DFT results

According to DFT-PBEsol, an arsenic-for-selenium substitution (AsSe) in LiH2SeI (Pmma) (on 1 of 8 sublattice sites) has a unit-cell edge length a of 7.245 angstrom, a b of 4.233 angstrom, a lattice parameter c of 6.568 angstrom, a ⟨d⟩ from the doped site to its 2 NNs of 1.532 angstrom and a relative variation of the volume per atom of -0.191 %.

At the DFT-r2SCAN level, a ruthenium-for-yttrium substitution (RuY) in rock salt YN (Fm-3m) (6.25% Ru doping) shows a unit-cell edge length a of 4.851 angstrom, a ⟨d⟩ from the doped site to its 6 NNs of 2.376 angstrom and a relative variation of the volume per atom of -2.744 %.

According to DFT-PBEsol, Hf2MnCo3 (R-3m) has a unit-cell edge length a of 4.884 angstrom, a lattice parameter c of 11.53 angstrom, a density of 12.31 g cm⁻³, an avg. NN distance rNN of 2.514 angstrom and a mean bond length at the Co site for 6-fold coordination of 2.423 angstrom.

According to DFT-PBEsol, a zinc-for-selenium substitution (ZnSe) (4-fold site) in Bi2Se3O10 (C2/c) (on 1 of 6 sublattice sites) has a unit-cell edge length a of 14.32 angstrom, a b of 8.096 angstrom, a lattice parameter c of 7.673 angstrom, a ⟨d⟩ from the doped site to its 4 NNs of 1.939 angstrom and a relative variation of the volume per atom of -3.211 %.

According to r2SCAN+D3(BJ), an antimony-for-sulfur substitution (SbS) (next to 1 Pt and 2 Zr) in ZrPt2S2Se4 (Cm) (8.33% Sb doping) has a unit-cell edge length a of 18.45 angstrom, a b of 3.683 angstrom, a lattice parameter c of 5.814 angstrom, a ⟨d⟩ from the doped site to its 3 NNs of 2.929 angstrom and a relative variation of the volume per atom of 0.387 %.

At the DFT-r2SCAN level, BaCuP2O7 (P-1) shows a unit-cell edge length a of 5.225 angstrom, a b of 7.428 angstrom and a lattice parameter c of 7.598 angstrom.

According to r2SCAN+D3(BJ), IrSnS4 (C2/m) has a unit-cell edge length a of 11.00 angstrom, a b of 3.574 angstrom, a lattice parameter c of 6.307 angstrom, a density of 5.998 g cm⁻³, an avg. NN distance rNN of 2.395 angstrom and a β (conventional cell) of 101.3 °.

According to DFT-r2SCAN, a tin-for-aluminum substitution (SnAl) in ordered Ga0.75Al0.25P0.25Sb0.75 (Pmm2) (on 1 of 4 sublattice sites) has a unit-cell edge length a of 4.275 angstrom, a b of 4.255 angstrom, a lattice parameter c of 11.92 angstrom, a ⟨d⟩ from the doped site to its 4 NNs of 2.739 angstrom and a relative variation of the volume per atom of 1.889 %.

At the DFT-r2SCAN level, Sr2AgPd3Al4 (P-4m2) (remark: doubtful: the k-mesh, or the interpolation on it, may be too coarse) shows a unit-cell edge length a of 4.530 angstrom and a lattice parameter c of 9.994 angstrom.

At the DFT-r2SCAN level, Ga7PAs4Sb2 (Imm2) shows a unit-cell edge length a of 4.080 angstrom, a b of 4.080 angstrom and a lattice parameter c of 40.41 angstrom.

According to DFT-r2SCAN, MgZnGaAl2 (I4mm) has a unit-cell edge length a of 3.989 angstrom and a lattice parameter c of 11.30 angstrom.

At the DFT-r2SCAN level, TiTaNb6 (Amm2) shows a unit-cell edge length a of 4.632 angstrom, a b of 6.613 angstrom and a lattice parameter c of 9.342 angstrom.

According to HSE06+D3, an arsenic-for-antimony substitution (AsSb) in tetradymite-type Sb2SeTe2 (3.85% As doping) has a unit-cell edge length a of 4.165 angstrom, a lattice parameter c of 30.11 angstrom, a ⟨d⟩ from the doped site to its 6 NNs of 2.901 angstrom and a relative variation of the volume per atom of -0.751 %.

According to DFT-PBEsol, an iridium-for-nickel substitution (IrNi) in BaNiO3 (P63mc) (on 1 of 6 sublattice sites) has a unit-cell edge length a of 5.603 angstrom, a lattice parameter c of 4.855 angstrom, a ⟨d⟩ from the doped site to its 6 NNs of 1.983 angstrom and a relative variation of the volume per atom of 1.878 %.

At the DFT-PBEsol level, a zirconium-for-platinum substitution (Zr_Pt) in Cu3Au-type VPt3 (on 1 of 24 sublattice sites) shows a unit-cell edge length a of 3.888 angstrom, a ⟨d⟩ from the doped site to its 12 NNs of 2.782 angstrom and a relative variation of the volume per atom of 1.395 %.

According to DFT-r2SCAN, Ta4GaGeC2 (P-6m2) has a unit-cell edge length a of 3.187 angstrom, a lattice parameter c of 12.89 angstrom, a density of 13.04 g cm⁻³, an avg. NN distance rNN of 2.327 angstrom and a shortest nearest-neighbor distance of 2.185 angstrom.

At the DFT-r2SCAN level, a bromine-for-tellurium substitution (BrTe) in Zr2BTe (P63/mmc) (25% Br doping) shows a unit-cell edge length a of 3.640 angstrom, a lattice parameter c of 13.37 angstrom, a ⟨d⟩ from the doped site to its 6 NNs of 2.986 angstrom and a relative variation of the volume per atom of -1.234 %.

According to r2SCAN+rVV10, Tl2O (R-3m) has a unit-cell edge length a of 3.503 angstrom and a lattice parameter c of 38.27 angstrom. Experiment gives Tl2O (R-3m) a = 3.516, c = 37.67 Å (trigonal).

At the DFT-PBEsol level, an oxygen-for-nitrogen substitution (ON) in LiUN2 (I41/amd) (on 1 of 16 sublattice sites) shows a unit-cell edge length a of 4.330 angstrom, a lattice parameter c of 11.02 angstrom, a ⟨d⟩ from the doped site to its 5 NNs of 2.257 angstrom and a relative variation of the volume per atom of 0.360 %.

At the DFT-r2SCAN level, Co substituting for Ni in Sc3PdNi2 (P4/mmm) (1 in 8) shows a unit-cell edge length a of 3.182 angstrom, a lattice parameter c of 9.647 angstrom, a ⟨d⟩ from the doped site to its 8 NNs of 2.725 angstrom and a relative variation of the volume per atom of -0.370 %.

At the DFT-HSE06 level, ZnN6 (P1) shows a unit-cell edge length a of 5.782 angstrom, a b of 6.289 angstrom and a lattice parameter c of 7.277 angstrom.

At the DFT-HSE06 level, a barium-for-rubidium substitution (BaRb) in RbBeCl3 (C2/m) (on 1 of 6 sublattice sites) shows a unit-cell edge length a of 11.40 angstrom, a b of 8.788 angstrom, a lattice parameter c of 5.446 angstrom, a ⟨d⟩ from the doped site to its 14 NNs of 3.650 angstrom and a relative variation of the volume per atom of -1.294 %.

At the DFT-r2SCAN level, a cesium-for-barium substitution (CsBa) in BaZn2GaP (I4mm) (on 1 of 5 sublattice sites) shows a unit-cell edge length a of 4.554 angstrom, a lattice parameter c of 10.22 angstrom, a ⟨d⟩ from the doped site to its 18 NNs of 3.511 angstrom and a relative variation of the volume per atom of 1.308 %.

According to DFT-r2SCAN, a zirconium-for-lutetium substitution (ZrLu) in Lu4NiGa12 (Im-3m) (on 1 of 8 sublattice sites) has a unit-cell edge length a of 8.372 angstrom, a ⟨d⟩ from the doped site to its 12 NNs of 2.952 angstrom and a relative variation of the volume per atom of -0.635 %.